Computed values

r2SCAN+rVV10//rev-vdW-DF2 gives the reaction Pt(acac)2(g) + 6 HCOOH(g) → Pt(s) + 16 CO(g) + 13 H2(g) (acac: acetylacetonate) (remark: this method missed its lab check, putting depositions too far uphill) an E_elec(products) − E_elec(reactants) of 21.86 eV, a ΔG_rxn (200 °C, each gas at 1 bar) of 3.66 eV, a ΔG_rxn (300 °C, each gas at 1 bar) of 0.60 eV and a ΔG_rxn (400 °C, each gas at 1 bar) of -2.48 eV.

RPBE//rev-vdW-DF2 predicts that the reaction Cu(hfac)2(g) + 2 Al(C2H5)3(g) → CuAl2(s) + 3/2 CF3CHCHC(CF3)O(g) + 6 C2H4(g) + 5/2 CO(g) + H2(g) + 3 HF(g) (hfac: hexafluoroacetylacetonate) (remark: this method missed its lab check, putting depositions too far uphill) has an E_elec(products) − E_elec(reactants) of 3.71 eV, a ΔG_rxn (200 °C, each gas at 1 bar) of -4.89 eV, a ΔG_rxn (300 °C, each gas at 1 bar) of -6.50 eV and a ΔG_rxn (400 °C, each gas at 1 bar) of -8.10 eV.

r2SCAN+rVV10//rev-vdW-DF2 gives the reaction Ti(N(CH3)2)3Cp(g) + 33/8 SiH2Cl2(g) → TiSi(s) + 2 SiHCl3(g) + 3 CH3NCH2(g) + 9/8 SiCl2(g) + 5/2 C2H4(g) + 17/8 H2(g) (remark: this method missed its lab check, putting depositions too far uphill) an E_elec(products) − E_elec(reactants) of 6.40 eV, a ΔG_rxn (200 °C, each gas at 1 bar) of 2.06 eV, a ΔG_rxn (300 °C, each gas at 1 bar) of 1.23 eV and a ΔG_rxn (400 °C, each gas at 1 bar) of 0.41 eV.

optB88-vdW//rev-vdW-DF2 gives the reaction 2 NiCp2(g) + 13/4 [AlH(CH3)2]2(g) → Ni2Al3(s) + 7/2 Al(CH3)3(g) + 4 CpH(g) + 5/2 CH4(g) (remark: this method missed its lab check, putting depositions too far uphill) an E_elec(products) − E_elec(reactants) of -4.06 eV, a ΔG_rxn (200 °C, each gas at 1 bar) of -6.88 eV, a ΔG_rxn (300 °C, each gas at 1 bar) of -7.51 eV and a ΔG_rxn (400 °C, each gas at 1 bar) of -8.12 eV.

r2SCAN+rVV10//rev-vdW-DF2 predicts that the reaction Ni(CH2CHCH2)Cp(g) + 3/2 (CH3)3CNH2(g) → Ni(s) + 25/6 CH3CHCH2(g) + 3/2 HCN(g) (remark: this method missed its lab check, putting depositions too far uphill) has an E_elec(products) − E_elec(reactants) of 3.28 eV, a ΔG_rxn (200 °C, each gas at 1 bar) of 0.19 eV, a ΔG_rxn (300 °C, each gas at 1 bar) of -0.39 eV and a ΔG_rxn (400 °C, each gas at 1 bar) of -0.96 eV.

optB88-vdW//rev-vdW-DF2 gives the reaction ZrCpCl3(g) + 7/2 [AlI3]2(g) + 15/2 H2(g) → ZrAl3(s) + AlCp(g) + 3 AlClI2(g) + 15 HI(g) (remark: this method missed its lab check, putting depositions too far uphill) an E_elec(products) − E_elec(reactants) of 19.61 eV, a ΔG_rxn (200 °C, each gas at 1 bar) of 13.79 eV, a ΔG_rxn (300 °C, each gas at 1 bar) of 12.72 eV and a ΔG_rxn (400 °C, each gas at 1 bar) of 11.67 eV.

optB88-vdW//rev-vdW-DF2 predicts that the reaction MoH2Cp2(g) + 2 SiH4(g) → MoSi2(s) + 10/3 CH3CCH(g) + 10/3 H2(g) (remark: this method missed its lab check, putting depositions too far uphill) has an E_elec(products) − E_elec(reactants) of 2.74 eV, a ΔG_rxn (200 °C, each gas at 1 bar) of -0.06 eV, a ΔG_rxn (300 °C, each gas at 1 bar) of -0.63 eV and a ΔG_rxn (400 °C, each gas at 1 bar) of -1.21 eV.

rev-vdW-DF2 predicts that the overall reaction MoF6(g) + 3 SiH4(g) → Mo(s) + 3 SiF2(g) + 6 H2(g) (remark: this method missed its lab check, putting depositions too far uphill) has an E_elec(products) − E_elec(reactants) of -1.85 eV, a ΔG_rxn (200 °C, each gas at 1 bar) of -5.39 eV, a ΔG_rxn (300 °C, each gas at 1 bar) of -6.06 eV and a ΔG_rxn (400 °C, each gas at 1 bar) of -6.74 eV.

r2SCAN+rVV10//rev-vdW-DF2 predicts that the reaction TiCpCl3(g) + 7/2 SiHCl3(g) + 6 H2(g) → TiSi2(s) + 3/2 SiCl2(g) + 5/2 C2H4(g) + 21/2 HCl(g) (remark: this method missed its lab check, putting depositions too far uphill) has an E_elec(products) − E_elec(reactants) of 11.94 eV, a ΔG_rxn (200 °C, each gas at 1 bar) of 8.93 eV, a ΔG_rxn (300 °C, each gas at 1 bar) of 8.26 eV and a ΔG_rxn (400 °C, each gas at 1 bar) of 7.61 eV.

r2SCAN+rVV10//rev-vdW-DF2 gives the reaction Ir(hfac)(CO)2(g) + 5/2 H2(g) + 5 O2(g) → Ir(s) + 7 CO2(g) + 6 HF(g) (hfac: hexafluoroacetylacetonate) (remark: this method missed its lab check, putting depositions too far uphill) an E_elec(products) − E_elec(reactants) of -24.09 eV, a ΔG_rxn (200 °C, each gas at 1 bar) of -26.87 eV, a ΔG_rxn (300 °C, each gas at 1 bar) of -27.51 eV and a ΔG_rxn (400 °C, each gas at 1 bar) of -28.15 eV.

rev-vdW-DF2 predicts that the reaction Rh(EtCp)(chd)(g) + 69/4 O2(g) → Rh(s) + 13 CO2(g) + 17/2 H2O(g) (chd: 1,3-cyclohexadiene) (remark: this method missed its lab check, putting depositions too far uphill) has an E_elec(products) − E_elec(reactants) of -71.60 eV, a ΔG_rxn (200 °C, each gas at 1 bar) of -73.15 eV, a ΔG_rxn (300 °C, each gas at 1 bar) of -73.55 eV and a ΔG_rxn (400 °C, each gas at 1 bar) of -73.97 eV.

rev-vdW-DF2 predicts that the reaction 5/2 Zr(CH3O)(MeCp)2(CH3)(g) + Si2Cl6(g) → ZrSi2(s) + 3/2 ZrCl4(g) + 5 cyclo[C(CH2)CHCHCHCH](g) + 5/4 C2H2(g) + 5/2 CO(g) + 35/4 H2(g) (remark: this method missed its lab check, putting depositions too far uphill) has an E_elec(products) − E_elec(reactants) of 17.80 eV, a ΔG_rxn (200 °C, each gas at 1 bar) of 5.23 eV, a ΔG_rxn (300 °C, each gas at 1 bar) of 3.09 eV and a ΔG_rxn (400 °C, each gas at 1 bar) of 0.94 eV.

RPBE//rev-vdW-DF2 predicts that the reaction Sc(MeCp)3(g) + SiH3CH3(g) → ScSi(s) + 3 cyclo[C(CH2)CHCHCHCH](g) + 5/2 H2(g) + CH4(g) (remark: this method missed its lab check, putting depositions too far uphill) has an E_elec(products) − E_elec(reactants) of 4.14 eV, a ΔG_rxn (200 °C, each gas at 1 bar) of 0.78 eV, a ΔG_rxn (300 °C, each gas at 1 bar) of 0.18 eV and a ΔG_rxn (400 °C, each gas at 1 bar) of -0.42 eV.

rev-vdW-DF2 gives the reaction Co(CO)3(NO)(g) + 3/2 O2(g) → Co(s) + 3 CO2(g) + NO(g) (remark: this method missed its lab check, putting depositions too far uphill) an E_elec(products) − E_elec(reactants) of -5.72 eV, a ΔG_rxn (200 °C, each gas at 1 bar) of -6.38 eV, a ΔG_rxn (300 °C, each gas at 1 bar) of -6.52 eV and a ΔG_rxn (400 °C, each gas at 1 bar) of -6.66 eV.

r2SCAN+rVV10//rev-vdW-DF2 predicts that the deposition of Ti5Si3(s) from 5 Ti(N(CH3)2)4(g) and 3 Si2H6(g) with release of 20 CH3NCH2(g), 13 H2(g) and 3 SiH4(g) (remark: this method missed its lab check, putting depositions too far uphill) has an E_elec(products) − E_elec(reactants) of 28.85 eV, a ΔG_rxn (200 °C, each gas at 1 bar) of 7.14 eV, a ΔG_rxn (300 °C, each gas at 1 bar) of 3.35 eV and a ΔG_rxn (400 °C, each gas at 1 bar) of -0.46 eV.

r2SCAN+rVV10//rev-vdW-DF2 gives the reaction Cu(hfac)(vtms)(g) + 8/3 NH3(g) → Cu(s) + vtms(g) + 3/2 C2H2(g) + 2 CO(g) + 4/3 N2(g) + 6 HF(g) (hfac: hexafluoroacetylacetonate, vtms: vinyltrimethylsilane, SiC5H12) (remark: this method missed its lab check, putting depositions too far uphill) an E_elec(products) − E_elec(reactants) of 5.60 eV, a ΔG_rxn (200 °C, each gas at 1 bar) of -1.16 eV, a ΔG_rxn (300 °C, each gas at 1 bar) of -2.43 eV and a ΔG_rxn (400 °C, each gas at 1 bar) of -3.69 eV.

r2SCAN+rVV10//rev-vdW-DF2 gives the reaction 6 HfN(s) + N2H4(g) → 2 Hf3N4(s) + 2 H2(g) (remark: not checked against measurements) an E_elec(products) − E_elec(reactants) of -2.75 eV, a ΔG_rxn (200 °C, each gas at 1 bar) of -3.48 eV, a ΔG_rxn (300 °C, each gas at 1 bar) of -3.53 eV and a ΔG_rxn (400 °C, each gas at 1 bar) of -3.60 eV.

optB88-vdW//rev-vdW-DF2 predicts that the reaction Ni(Me-amd)2(g) + Si2H6(g) → NiSi2(s) + 2 HMe-amd(g) + 2 H2(g) (HMe-amd: N,N'-dimethylacetamidine, Me-amd: N,N'-dimethylacetamidinate) (remark: this method missed its lab check, putting depositions too far uphill) has an E_elec(products) − E_elec(reactants) of -2.48 eV, a ΔG_rxn (200 °C, each gas at 1 bar) of -3.39 eV, a ΔG_rxn (300 °C, each gas at 1 bar) of -3.61 eV and a ΔG_rxn (400 °C, each gas at 1 bar) of -3.82 eV.

optB88-vdW//rev-vdW-DF2 predicts that the reaction NiCp(NO)(g) + 1/2 Si2H6(g) → NiSi(s) + 4/5 CpH(g) + CO(g) + 1/10 H2(g) + NH3(g) (remark: this method missed its lab check, putting depositions too far uphill) has an E_elec(products) − E_elec(reactants) of -2.82 eV, a ΔG_rxn (200 °C, each gas at 1 bar) of -3.62 eV, a ΔG_rxn (300 °C, each gas at 1 bar) of -3.82 eV and a ΔG_rxn (400 °C, each gas at 1 bar) of -4.01 eV.

optB88-vdW//rev-vdW-DF2 gives the reaction 49/13 ZrAl3(s) + Zr(N(CH3)2)3Cp(g) → 27/13 Al4C3(s) + 3 AlN(s) + 62/13 ZrC(s) + 23/2 H2(g) (remark: this method missed its lab check, putting depositions too far uphill) an E_elec(products) − E_elec(reactants) of -11.22 eV, a ΔG_rxn (200 °C, each gas at 1 bar) of -18.89 eV, a ΔG_rxn (300 °C, each gas at 1 bar) of -19.93 eV and a ΔG_rxn (400 °C, each gas at 1 bar) of -21.00 eV.

optB88-vdW//rev-vdW-DF2 gives the reaction WCl6(g) + 2 NH3(g) → W(s) + N2(g) + 6 HCl(g) (remark: this method missed its lab check, putting depositions too far uphill) an E_elec(products) − E_elec(reactants) of 3.23 eV, a ΔG_rxn (200 °C, each gas at 1 bar) of -0.05 eV, a ΔG_rxn (300 °C, each gas at 1 bar) of -0.60 eV and a ΔG_rxn (400 °C, each gas at 1 bar) of -1.16 eV.

RPBE//rev-vdW-DF2 gives the reaction 2 Ni(Me-amd)2(g) + 3 SiH2I2(g) → Ni2Si(s) + 2 SiI3N(C(CH3)(NCH3))(CH3)(g) + 2 HMe-amd(g) + 2 H2(g) (HMe-amd: N,N'-dimethylacetamidine, Me-amd: N,N'-dimethylacetamidinate) (remark: this method missed its lab check, putting depositions too far uphill) an E_elec(products) − E_elec(reactants) of -4.80 eV, a ΔG_rxn (200 °C, each gas at 1 bar) of -4.85 eV, a ΔG_rxn (300 °C, each gas at 1 bar) of -4.90 eV and a ΔG_rxn (400 °C, each gas at 1 bar) of -4.96 eV.

r2SCAN+rVV10//rev-vdW-DF2 gives the reaction 2/11 Co(s) + Zn(C2H5)2(g) → 1/11 Co2Zn11(s) + 3/2 C(s) + 5/2 CH4(g) (remark: this method missed its lab check, putting depositions too far uphill) an E_elec(products) − E_elec(reactants) of -2.57 eV, a ΔG_rxn (200 °C, each gas at 1 bar) of -3.33 eV, a ΔG_rxn (300 °C, each gas at 1 bar) of -3.47 eV and a ΔG_rxn (400 °C, each gas at 1 bar) of -3.60 eV.

rev-vdW-DF2 gives the reaction Ru(chd)(CO)3(g) + Al(C2H5)3(g) → RuAl(s) + chd(g) + 3 C2H4(g) + 3 CO(g) + 3/2 H2(g) (chd: 1,3-cyclohexadiene) (remark: this method missed its lab check, putting depositions too far uphill) an E_elec(products) − E_elec(reactants) of 4.19 eV, a ΔG_rxn (200 °C, each gas at 1 bar) of -0.64 eV, a ΔG_rxn (300 °C, each gas at 1 bar) of -1.52 eV and a ΔG_rxn (400 °C, each gas at 1 bar) of -2.38 eV.

rev-vdW-DF2 gives the reaction Ru(dmpd)2(g) + 11 O2(g) → Ru(s) + 8 CO2(g) + 6 CO(g) + 11 H2(g) (dmpd: 2,4-dimethylpentadienyl) (remark: this method missed its lab check, putting depositions too far uphill) an E_elec(products) − E_elec(reactants) of -35.02 eV, a ΔG_rxn (200 °C, each gas at 1 bar) of -45.26 eV, a ΔG_rxn (300 °C, each gas at 1 bar) of -46.96 eV and a ΔG_rxn (400 °C, each gas at 1 bar) of -48.69 eV.

RPBE//rev-vdW-DF2 predicts that the formation of solid NiAl from Ni(CO)4(g) and 2 Al(CH3)2Cl(g) with release of Al(CH3)Cl2(g), 4 CO(g) and 3 CH3(g) (remark: this method missed its lab check, putting depositions too far uphill) has an E_elec(products) − E_elec(reactants) of 6.57 eV, a ΔG_rxn (200 °C, each gas at 1 bar) of 2.97 eV, a ΔG_rxn (300 °C, each gas at 1 bar) of 2.32 eV and a ΔG_rxn (400 °C, each gas at 1 bar) of 1.67 eV.

RPBE//rev-vdW-DF2 gives 5 Mo(C6H6)2 + Si3H8 → Mo5Si3 + 10 C6H6 + 4 H2 (Mo5Si3 solid, all other species gaseous) (remark: this method missed its lab check, putting depositions too far uphill) an E_elec(products) − E_elec(reactants) of -12.44 eV, a ΔG_rxn (200 °C, each gas at 1 bar) of -17.71 eV, a ΔG_rxn (300 °C, each gas at 1 bar) of -18.78 eV and a ΔG_rxn (400 °C, each gas at 1 bar) of -19.84 eV.

r2SCAN+rVV10//rev-vdW-DF2 predicts that the reaction CoSi(s) + CoCp2(g) → Co2Si(s) + 15/2 C(s) + 5/2 CH4(g) (remark: this method missed its lab check, putting depositions too far uphill) has an E_elec(products) − E_elec(reactants) of -5.13 eV, a ΔG_rxn (200 °C, each gas at 1 bar) of -5.80 eV, a ΔG_rxn (300 °C, each gas at 1 bar) of -5.93 eV and a ΔG_rxn (400 °C, each gas at 1 bar) of -6.04 eV.

optB88-vdW//rev-vdW-DF2 predicts that the reaction TiCpCl3(g) + 17 AlH(CH3)2(g) → TiAl(s) + 13 Al(CH3)3(g) + 3 AlCl(g) + 7/2 H2(g) (remark: this method missed its lab check, putting depositions too far uphill) has an E_elec(products) − E_elec(reactants) of -4.82 eV, a ΔG_rxn (200 °C, each gas at 1 bar) of -4.18 eV, a ΔG_rxn (300 °C, each gas at 1 bar) of -4.25 eV and a ΔG_rxn (400 °C, each gas at 1 bar) of -4.30 eV.

r2SCAN+rVV10//rev-vdW-DF2 gives the reaction 134/5 CuAl(s) + [Cu(iPr-amd)]2(g) → 16/5 Cu9Al4(s) + 5/2 Al4C3(s) + 4 AlN(s) + 17/2 CH4(g) (iPr-amd: N,N'-diisopropylacetamidinate) (remark: this method missed its lab check, putting depositions too far uphill) an E_elec(products) − E_elec(reactants) of -18.46 eV, a ΔG_rxn (200 °C, each gas at 1 bar) of -23.69 eV, a ΔG_rxn (300 °C, each gas at 1 bar) of -24.56 eV and a ΔG_rxn (400 °C, each gas at 1 bar) of -25.44 eV.

RPBE//rev-vdW-DF2 predicts that the reaction CoH(PF3)4(gas) + 2/3 Si3H8(gas) ⟶ CoSi2(solid) + 4 PF3(gas) + 19/6 H2(gas) (remark: this method missed its lab check, putting depositions too far uphill) has an E_elec(products) − E_elec(reactants) of 0.04 eV, a ΔG_rxn (200 °C, each gas at 1 bar) of -3.83 eV, a ΔG_rxn (300 °C, each gas at 1 bar) of -4.55 eV and a ΔG_rxn (400 °C, each gas at 1 bar) of -5.26 eV.

optB88-vdW//rev-vdW-DF2 predicts that the reaction Ni(EtCp)2(g) + 3 AlH3(N(CH3)3)(g) → NiAl3(s) + 2 EtCpH(g) + 3 N(CH3)3(g) + 7/2 H2(g) (EtCpH: 1-ethylcyclopentadiene) (remark: this method missed its lab check, putting depositions too far uphill) has an E_elec(products) − E_elec(reactants) of -1.94 eV, a ΔG_rxn (200 °C, each gas at 1 bar) of -4.59 eV, a ΔG_rxn (300 °C, each gas at 1 bar) of -5.13 eV and a ΔG_rxn (400 °C, each gas at 1 bar) of -5.68 eV.